{"compound": "OH-terminated α-cristobalite SiO2(101) with 4.9 single Si-OH groups per nm²", "system": "band of the umbrella of CH3 bonded to Si (3 modes per cell) at the reacting site before the step O-SiMe3* + MoO2Cl2 → O-MoO2Cl* + SiMe3Cl (earlier: SiMe3(NMe2) binds at O-H and loses NMe2 as HNMe2), simulation cell of 1.6 nm²", "method": "rev-vdW-DF2", "remark": "not checked against measurements", "infrared intensity (per cell, field normal to the surface) [km/mol]": 17}